Calculated properties

formula & symmetry & functional & remark & average electron effective mass [mₑ] \\
\hline
Ba$_{2}$SrPbTe$_{2}$S$_{2}$ & P2/m, no. 10 & v2-sregTM & doubtful & 0.47 \\
Mg2InSbO6 & R3 & DFT-LDA & - & 0.32 \\
Lu$_{2}$TaNbO$_{8}$ & I$\bar{4}$, no. 82 & AM05 & - & 3.00 \\
Ca$_{3}$MgAs$_{2}$N$_{6}$ & P1, no. 1 & r2SCAN+D4 & - & 0.35 \\